interface of SiGe (Ge content 96.875%) with SiGe (Ge content 12.5%) on a (001) Si0.375Ge0.625 substrate | HSE06 + spin-orbit coupling | electron barrier from the first layer into the second: -0.607 eV | hole barrier from the first layer into the second: 0.628 eV | computed first layer's gap: 0.729 eV | computed second layer's gap: 0.750 eV